Relaxed structures from a DFT study of Sb on As's site at the As core of the Lomer edge dislocation in GaAs (F-43m)

They can include metastable forms and reference structures, such as a clean host or a free molecule. Learned potentials proposed many of the starting structures, and made any amorphous part.

The defect in the dipole's cell (As279Ga280Sb), relaxed in r2SCAN:
560
Lattice="19.9079 -20.1493 -2.0116 19.9108 20.1493 1.9971 0 0 16.0337" pbc="T T T"
Ga 19.951 -18.003 -0.007
As 22.044 -16.566 -0.008
As 18.077 -16.507 -0.007
Ga 24.43 -12.286 -0.009
Ga 20.44 -12.248 -0.008
Ga 16.545 -12.137 -0.006
Ga 12.63 -11.975 -0.005
As 26.508 -10.888 -0.011
As 18.532 -10.752 -0.007
As 22.453 -10.812 -0.009
As 10.614 -10.671 -0.004
As 14.637 -10.676 -0.006
Ga 8.633 -6.673 -0.003
Ga 12.597 -6.673 -0.005
Ga 16.496 -6.563 -0.006
Ga 20.364 -6.476 -0.008
Ga 24.372 -6.472 -0.011
Ga 28.454 -6.398 -0.022
Ga 32.578 -6.386 -0.009
As 10.614 -5.36 -0.004
As 6.728 -5.223 -0.003
As 14.502 -5.223 -0.005
As 18.353 -5.037 -0.007
As 22.314 -5.028 -0.008
As 26.348 -4.981 -0.011
As 34.711 -5.005 -0.029
As 30.497 -4.88 -0.022
Ga 9.399 -1.237 -0.004
Ga 11.833 -1.238 -0.004
Ga 5.555 -0.822 -0.002
Ga 15.676 -0.822 -0.007
Ga 1.544 -0.742 -0.002
Ga 19.689 -0.743 -0.008
Ga 23.725 -0.699 -0.01
Ga 37.331 -0.701 -0.018
Ga 27.815 -0.62 -0.017
As 19.557 -19.404 1.997
Ga 18.293 -15.09 1.997
Ga 22.257 -15.142 1.996
As 20.33 -13.67 1.996
As 24.345 -13.739 1.995
As 16.478 -13.514 1.999
Ga 18.529 -9.359 1.998
Ga 22.453 -9.367 1.995
Ga 26.497 -9.399 1.994
Ga 10.614 -9.329 2
Ga 14.625 -9.33 1.998
As 8.605 -8.015 2.001
As 12.623 -8.014 1.999
As 16.577 -7.932 1.998
As 20.469 -7.899 1.996
As 24.461 -7.931 1.995
As 28.505 -7.883 1.994
Ga 10.616 -4.028 2
Ga 6.847 -3.862 2.001
Ga 14.385 -3.862 1.999
Ga 18.155 -3.625 1.997
Ga 22.118 -3.597 1.996
Ga 34.916 -3.592 1.989
Ga 26.188 -3.527 1.994
Ga 30.394 -3.416 1.994
As 8.793 -2.511 2
As 12.439 -2.512 2
As 5.125 -2.213 2.003
As 16.108 -2.213 1.998
As 20.042 -2.148 1.997
As 24.042 -2.118 1.995
As 37.016 -2.121 1.991
As 28.173 -2.028 1.994
Sb 32.783 -2.032 1.99
Ga 8.183 1.909 2.002
Ga 13.049 1.909 1.999
Ga 4.054 2.098 2.004
Ga 17.179 2.097 1.997
Ga 21.192 2.145 1.996
Ga 25.13 2.206 1.996
Ga 35.925 2.218 1.991
Ga 28.797 2.68 1.994
Ga 32.261 2.69 1.993
As 10.616 3.105 2
As 6.24 3.466 2.002
As 14.992 3.465 1.999
As 19.098 3.582 1.997
As 23.069 3.635 1.997
As 26.773 3.931 1.994
As 34.283 3.941 1.992
As 30.525 4.283 1.993
Ga 8.598 7.715 2.001
Ga 12.633 7.714 2
Ga 16.711 7.862 1.998
Ga 20.705 7.896 1.997
Ga 24.597 8.007 1.995
Ga 28.509 8.175 1.994
As 10.615 9.238 2
As 14.631 9.261 1.999
As 18.691 9.331 1.998
As 22.611 9.394 1.995
As 26.501 9.473 1.995
Ga 24.645 13.586 1.995
Ga 16.777 13.658 1.987
Ga 20.777 13.671 1.996
As 18.827 15.118 1.997
As 22.788 15.112 1.996
Ga 19.951 -18.002 4.002
As 22.044 -16.565 4
As 18.081 -16.501 4.005
Ga 24.43 -12.286 4
Ga 20.44 -12.247 4.001
Ga 16.545 -12.137 4.003
Ga 12.63 -11.974 4.004
As 26.509 -10.888 3.999
As 18.532 -10.751 4.002
As 22.453 -10.812 3.999
As 10.614 -10.671 4.004
As 14.637 -10.675 4.003
Ga 8.633 -6.673 4.005
Ga 12.597 -6.673 4.003
Ga 16.496 -6.563 4.002
Ga 20.365 -6.475 4
Ga 24.372 -6.472 4
Ga 28.455 -6.398 4.009
Ga 32.58 -6.385 3.994
As 10.614 -5.36 4.004
As 6.727 -5.223 4.005
As 14.502 -5.223 4.003
As 18.353 -5.037 4.001
As 22.314 -5.028 4
As 26.349 -4.981 3.999
As 34.71 -5.002 4.01
As 30.498 -4.88 4.008
Ga 9.399 -1.238 4.005
Ga 11.833 -1.238 4.005
Ga 5.555 -0.822 4.007
Ga 15.676 -0.822 4.002
Ga 1.544 -0.742 4.009
Ga 19.689 -0.743 4.001
Ga 23.725 -0.699 4.001
Ga 37.33 -0.701 4
Ga 27.814 -0.62 4.004
As 7.75 0.529 4.006
As 13.481 0.529 4.003
As 3.679 0.695 4.008
As 17.553 0.694 4.001
As 21.584 0.744 4.001
As 25.621 0.818 4.001
As 35.455 0.84 4.012
As 29.285 1.345 4.002
As 31.771 1.38 4.016
Ga 10.616 4.631 4.005
Ga 6.402 4.909 4.006
Ga 14.831 4.907 4.003
Ga 18.885 5.006 4.002
Ga 22.852 5.051 4.001
Ga 26.681 5.305 3.998
Ga 34.374 5.313 3.998
Ga 30.524 5.583 3.998
As 8.581 6.211 4.005
As 12.651 6.21 4.004
As 16.795 6.409 4.003
As 20.815 6.473 4.001
As 24.666 6.629 3.999
As 28.514 6.841 3.998
As 32.535 6.841 3.997
Ga 10.613 10.742 4.005
Ga 14.644 10.75 4.003
Ga 18.691 10.776 4.002
Ga 22.612 10.788 4
Ga 26.514 10.818 3.999
As 16.682 12.213 4.003
As 20.672 12.247 4.001
As 24.563 12.218 3.999
As 12.629 12.266 4.004
Ga 22.99 16.524 4.001
Ga 19.032 16.551 4.002
As 21.105 18.002 4.001
Ga 33.264 -0.55 4.095
As 19.555 -19.403 6.006
Ga 18.295 -15.087 6.009
Ga 22.258 -15.141 6.005
As 20.332 -13.668 6.006
As 24.346 -13.739 6.004
As 16.478 -13.512 6.009
Ga 18.53 -9.358 6.006
Ga 22.453 -9.367 6.004
Ga 26.495 -9.402 6.006
Ga 10.614 -9.328 6.008
Ga 14.626 -9.329 6.006
As 8.605 -8.014 6.009
As 12.623 -8.014 6.007
As 16.578 -7.931 6.007
As 20.47 -7.898 6.005
As 24.462 -7.932 6.004
As 28.504 -7.889 6.01
Ga 10.615 -4.028 6.008
Ga 6.845 -3.863 6.009
Ga 14.386 -3.863 6.008
Ga 18.159 -3.625 6.005
Ga 22.128 -3.597 6.004
Ga 26.216 -3.523 6.002
Ga 34.833 -3.52 6.001
Ga 30.517 -3.363 6.001
As 8.791 -2.511 6.008
As 12.439 -2.513 6.009
As 5.121 -2.214 6.011
As 16.11 -2.213 6.006
As 20.047 -2.148 6.005
As 24.056 -2.118 6.004
As 36.995 -2.119 6.002
As 28.219 -2.025 6.005
As 32.832 -2.018 6.032
Ga 8.183 1.909 6.011
Ga 13.049 1.909 6.007
Ga 4.054 2.098 6.013
Ga 17.179 2.097 6.006
Ga 21.191 2.145 6.005
Ga 25.129 2.207 6.005
Ga 35.936 2.224 6.011
Ga 28.793 2.684 6.005
Ga 32.254 2.712 6.012
As 10.616 3.105 6.009
As 6.24 3.466 6.011
As 14.992 3.465 6.007
As 19.097 3.582 6.006
As 23.068 3.636 6.005
As 26.769 3.934 6.004
As 34.286 3.944 6.005
As 30.514 4.296 6.01
Ga 8.599 7.715 6.01
Ga 12.633 7.715 6.008
Ga 16.711 7.862 6.007
Ga 20.704 7.896 6.005
Ga 24.597 8.007 6.003
Ga 28.509 8.175 6.002
As 10.616 9.239 6.009
As 14.631 9.261 6.008
As 18.691 9.331 6.007
As 22.61 9.394 6.004
As 26.501 9.473 6.003
Ga 24.645 13.587 6.003
Ga 16.775 13.659 6.019
Ga 20.776 13.671 6.006
As 18.826 15.118 6.006
As 22.787 15.112 6.004
Ga 19.95 -18.001 8.01
As 22.044 -16.565 8.008
As 18.076 -16.506 8.009
Ga 24.43 -12.287 8.009
Ga 20.441 -12.245 8.009
Ga 16.546 -12.134 8.011
Ga 12.63 -11.97 8.012
As 26.508 -10.89 8.009
As 22.454 -10.811 8.008
As 10.613 -10.668 8.013
As 14.638 -10.673 8.011
As 18.533 -10.75 8.011
Ga 8.632 -6.673 8.014
Ga 12.597 -6.672 8.012
Ga 16.497 -6.563 8.011
Ga 20.367 -6.475 8.009
Ga 24.377 -6.471 8.007
Ga 28.467 -6.382 8.007
Ga 32.583 -6.381 8.005
As 10.614 -5.36 8.013
As 6.726 -5.223 8.014
As 14.503 -5.223 8.012
As 18.354 -5.037 8.01
As 22.318 -5.028 8.008
As 26.356 -4.977 8.007
As 34.695 -4.979 8.004
As 30.525 -4.858 8.006
Ga 9.398 -1.238 8.013
Ga 11.832 -1.238 8.013
Ga 5.553 -0.822 8.015
Ga 15.677 -0.822 8.01
Ga 1.54 -0.742 8.016
Ga 19.691 -0.743 8.01
Ga 23.728 -0.699 8.008
Ga 37.324 -0.696 8.005
Ga 27.82 -0.619 8.008
Ga 33.233 -0.617 8.021
As 7.749 0.529 8.014
As 13.481 0.529 8.011
As 3.677 0.694 8.016
As 17.554 0.694 8.009
As 21.586 0.744 8.009
As 25.623 0.817 8.009
As 35.432 0.824 8.006
As 29.286 1.346 8.008
As 31.773 1.352 8.005
Ga 10.616 4.63 8.013
Ga 6.402 4.909 8.015
Ga 14.831 4.907 8.011
Ga 18.884 5.006 8.01
Ga 22.851 5.052 8.009
Ga 26.679 5.308 8.008
Ga 34.374 5.316 8.008
Ga 30.52 5.592 8.013
As 8.581 6.211 8.014
As 12.651 6.21 8.013
As 16.795 6.409 8.011
As 20.814 6.473 8.01
As 24.664 6.631 8.008
As 28.509 6.847 8.01
As 32.534 6.844 8.007
Ga 10.616 10.742 8.014
Ga 14.642 10.75 8.013
Ga 18.693 10.772 8.015
Ga 22.612 10.788 8.008
Ga 26.513 10.82 8.006
As 16.685 12.204 8.02
As 20.671 12.247 8.01
As 24.562 12.219 8.007
As 12.629 12.269 8.013
Ga 22.983 16.524 8.009
Ga 19.015 16.55 8.01
As 21.094 18.001 8.009
As 19.555 -19.403 10.013
Ga 18.295 -15.087 10.01
Ga 22.257 -15.142 10.012
As 20.331 -13.669 10.012
As 24.345 -13.741 10.012
As 16.478 -13.512 10.013
Ga 18.53 -9.357 10.015
Ga 22.454 -9.366 10.012
Ga 26.499 -9.398 10.011
Ga 10.614 -9.328 10.018
Ga 14.626 -9.329 10.016
As 8.604 -8.014 10.018
As 12.623 -8.014 10.016
As 16.578 -7.931 10.016
As 20.471 -7.898 10.013
As 24.464 -7.93 10.012
As 28.51 -7.88 10.01
Ga 10.615 -4.028 10.017
Ga 6.844 -3.863 10.018
Ga 14.386 -3.862 10.016
Ga 18.16 -3.624 10.014
Ga 22.13 -3.596 10.012
Ga 26.221 -3.521 10.011
Ga 34.83 -3.522 10.008
Ga 30.524 -3.362 10.01
As 8.79 -2.511 10.017
As 12.439 -2.512 10.017
As 5.12 -2.214 10.02
As 16.11 -2.213 10.014
As 20.048 -2.148 10.014
As 24.059 -2.118 10.012
As 36.991 -2.118 10.007
As 28.223 -2.023 10.011
As 32.826 -2.024 10.009
Ga 8.183 1.909 10.019
Ga 13.049 1.908 10.015
Ga 4.053 2.097 10.02
Ga 17.179 2.097 10.014
Ga 21.192 2.144 10.013
Ga 25.13 2.206 10.013
Ga 35.926 2.213 10.007
Ga 28.794 2.684 10.01
Ga 32.259 2.689 10.009
As 10.615 3.104 10.017
As 6.239 3.466 10.019
As 14.992 3.465 10.015
As 19.098 3.582 10.014
As 23.069 3.635 10.013
As 26.77 3.934 10.011
As 34.283 3.939 10.009
As 30.524 4.284 10.01
Ga 8.599 7.714 10.018
Ga 12.633 7.714 10.017
Ga 16.711 7.861 10.016
Ga 20.705 7.895 10.015
Ga 24.596 8.008 10.012
Ga 28.505 8.182 10.011
As 10.616 9.238 10.018
As 14.63 9.26 10.017
As 18.691 9.329 10.018
As 22.609 9.394 10.013
As 26.497 9.478 10.012
Ga 24.643 13.587 10.012
Ga 16.766 13.676 10.016
Ga 20.774 13.671 10.014
As 18.824 15.12 10.015
As 22.785 15.112 10.013
Ga 19.951 -18.002 12.017
As 22.045 -16.565 12.017
As 18.082 -16.501 12.013
Ga 24.429 -12.287 12.015
Ga 20.44 -12.248 12.017
Ga 16.545 -12.137 12.018
Ga 12.63 -11.974 12.02
As 26.508 -10.89 12.013
As 18.532 -10.751 12.019
As 22.453 -10.813 12.016
As 10.614 -10.671 12.021
As 14.637 -10.675 12.019
Ga 8.632 -6.673 12.023
Ga 12.597 -6.672 12.02
Ga 16.497 -6.562 12.02
Ga 20.367 -6.475 12.017
Ga 24.376 -6.471 12.015
Ga 28.467 -6.382 12.013
Ga 32.583 -6.381 12.013
As 10.614 -5.36 12.021
As 6.726 -5.223 12.022
As 14.503 -5.223 12.02
As 18.354 -5.036 12.018
As 22.318 -5.028 12.017
As 26.356 -4.977 12.015
As 34.695 -4.979 12.013
As 30.524 -4.857 12.014
Ga 9.398 -1.238 12.021
Ga 11.832 -1.238 12.021
Ga 5.553 -0.822 12.024
Ga 15.677 -0.822 12.019
Ga 1.54 -0.742 12.024
Ga 19.691 -0.743 12.018
Ga 23.728 -0.699 12.016
Ga 37.324 -0.696 12.01
Ga 27.82 -0.619 12.014
Ga 33.234 -0.616 11.995
As 7.749 0.529 12.023
As 13.481 0.529 12.02
As 3.677 0.694 12.025
As 17.554 0.694 12.018
As 21.586 0.744 12.017
As 25.623 0.817 12.017
As 35.433 0.824 12.008
As 29.286 1.345 12.013
As 31.773 1.353 12.013
Ga 10.616 4.63 12.021
Ga 6.402 4.908 12.023
Ga 14.831 4.906 12.02
Ga 18.885 5.005 12.018
Ga 22.852 5.051 12.017
Ga 26.68 5.308 12.014
Ga 34.374 5.316 12.009
Ga 30.52 5.593 12.007
As 8.581 6.21 12.022
As 12.651 6.209 12.021
As 16.795 6.408 12.019
As 20.815 6.471 12.018
As 24.664 6.63 12.016
As 28.509 6.847 12.012
As 32.534 6.844 12.011
Ga 10.617 10.744 12.021
Ga 14.642 10.751 12.02
Ga 18.689 10.777 12.019
Ga 22.612 10.788 12.017
Ga 26.512 10.82 12.017
As 16.679 12.215 12.019
As 20.671 12.247 12.018
As 24.561 12.219 12.017
As 12.63 12.27 12.021
Ga 22.981 16.524 12.018
Ga 19.011 16.553 12.019
As 21.092 18.001 12.018
As 19.558 -19.404 14.022
Ga 18.293 -15.09 14.022
Ga 22.257 -15.142 14.021
As 20.33 -13.67 14.021
As 24.345 -13.739 14.02
As 16.478 -13.514 14.023
Ga 18.529 -9.359 14.023
Ga 22.452 -9.368 14.02
Ga 26.495 -9.402 14.016
Ga 10.614 -9.329 14.025
Ga 14.626 -9.33 14.024
As 8.605 -8.015 14.026
As 12.623 -8.014 14.024
As 16.577 -7.932 14.023
As 20.47 -7.899 14.021
As 24.461 -7.932 14.019
As 28.504 -7.889 14.011
Ga 10.615 -4.028 14.025
Ga 6.845 -3.862 14.026
Ga 14.386 -3.862 14.025
Ga 18.159 -3.624 14.022
Ga 22.128 -3.597 14.021
Ga 26.216 -3.523 14.019
Ga 34.834 -3.52 14.015
Ga 30.516 -3.363 14.018
As 8.791 -2.511 14.025
As 12.439 -2.512 14.025
As 5.121 -2.213 14.028
As 16.109 -2.213 14.023
As 20.047 -2.148 14.022
As 24.056 -2.118 14.02
As 36.995 -2.119 14.013
As 28.219 -2.025 14.017
As 32.833 -2.018 13.985
Ga 8.183 1.909 14.027
Ga 13.049 1.909 14.024
Ga 4.054 2.098 14.028
Ga 17.179 2.097 14.022
Ga 21.191 2.145 14.021
Ga 25.129 2.206 14.02
Ga 35.937 2.225 14.003
Ga 28.793 2.684 14.016
Ga 32.254 2.714 14.005
As 10.616 3.104 14.025
As 6.24 3.466 14.027
As 14.992 3.465 14.024
As 19.097 3.582 14.022
As 23.068 3.635 14.022
As 26.769 3.934 14.018
As 34.287 3.945 14.012
As 30.514 4.296 14.009
Ga 8.599 7.714 14.025
Ga 12.633 7.714 14.024
Ga 16.711 7.861 14.023
Ga 20.705 7.894 14.021
Ga 24.597 8.007 14.02
Ga 28.509 8.175 14.019
As 10.616 9.238 14.025
As 14.63 9.26 14.023
As 18.692 9.329 14.021
As 22.61 9.394 14.021
As 26.501 9.473 14.02
Ga 24.643 13.587 14.021
Ga 16.766 13.676 14.022
Ga 20.774 13.671 14.022
As 18.824 15.12 14.022
As 22.785 15.112 14.022
Ga 33.265 -0.545 15.918
As 7.751 0.529 16.031
As 13.481 0.529 16.028
As 3.679 0.695 16.033
As 17.553 0.694 16.026
As 21.584 0.744 16.025
As 25.621 0.817 16.024
As 35.457 0.841 16.002
As 29.286 1.345 16.019
As 31.77 1.383 16.002
Ga 10.616 4.63 16.03
Ga 6.402 4.908 16.031
Ga 14.831 4.907 16.028
Ga 18.885 5.005 16.027
Ga 22.852 5.051 16.026
Ga 26.681 5.305 16.024
Ga 34.374 5.313 16.019
Ga 30.524 5.583 16.022
As 8.581 6.211 16.03
As 12.651 6.21 16.029
As 16.795 6.408 16.028
As 20.815 6.473 16.026
As 24.666 6.629 16.024
As 28.514 6.841 16.024
As 32.535 6.841 16.021
Ga 10.615 10.741 16.029
Ga 14.642 10.749 16.027
Ga 18.694 10.772 16.024
Ga 22.613 10.788 16.025
Ga 26.514 10.818 16.024
As 16.685 12.204 16.019
As 20.672 12.246 16.026
As 24.563 12.218 16.024
As 12.629 12.269 16.029
Ga 22.983 16.524 16.026
Ga 19.015 16.55 16.027
As 21.094 18.001 16.026
